HSE06 + SOC predicts that holes in Cd(OH)2 (Cm) has a 900 K Seebeck coefficient when doped to 1e+18 carriers per cubic centimeter of 884 uV/K, a 900 K Seebeck coefficient when doped to 1e+19 carriers per cubic centimeter of 685 uV/K, a 900 K Seebeck coefficient when doped to 1e+20 carriers per cubic centimeter of 487 uV/K and a 900 K Seebeck coefficient when doped to 1e+21 carriers per cubic centimeter of 289 uV/K.

HSE06 + SOC predicts that electrons in NiSi3P4 (I-42m) has a 900 K Seebeck coefficient when doped to 1e+18 carriers per cubic centimeter of -316 uV/K, a 900 K Seebeck coefficient when doped to 1e+19 carriers per cubic centimeter of -491 uV/K, a 900 K Seebeck coefficient when doped to 1e+20 carriers per cubic centimeter of -305 uV/K and a 900 K Seebeck coefficient when doped to 1e+21 carriers per cubic centimeter of -132 uV/K.